Simulation summary

Task: estimate the DD-RSH-CAM result for Mg on Hf's site in HfZrO4 (P-1) (an ordered alloy) (remark: this charge state isn't settled).
Answer: distance from the Mg atom to its nearest neighbour, O (charge +2) 1.98 Å, displacement of the Mg atom from the lattice site (charge +2) 0.38 Å, distance from the Mg atom to its nearest neighbour, O (charge +1) 2.01 Å, displacement of the Mg atom from the lattice site (charge +1) 0.47 Å, distance from the Mg atom to its nearest neighbour, O (charge 0) 2.04 Å and displacement of the Mg atom from the lattice site (charge 0) 0.26 Å

Q: What does DFT (r2SCAN) give for a Mg dopant on an Al site (MgAl) in YAG (Y3Al5O12) (#230) (substitutional site 16a, coordination number 6 with O ligands, mean bond length at the site 1.92 Å)?
A: The distance from the Mg atom to its nearest neighbour, O (charge 0) is 1.99 Å and the displacement of the Mg atom from the lattice site (charge 0) is 0.09 Å.